{"compound": "α-quartz SiO₂(10-10) slab with vicinal silanols at 7.6 per nm²", "system": "band of the antisymmetric Si-O stretch of O bonded to two Si (one mode per cell) at the reacting site after the step O-H* + SiMe3(NMe2) → O-SiMe3* + HNMe2, 1.3 nm² supercell", "method": "HSE06-D3(BJ)", "remark": "such values missed their lab check in r2SCAN+rVV10; the product may have lower forms", "harmonic wavenumber [cm-1]": 1031}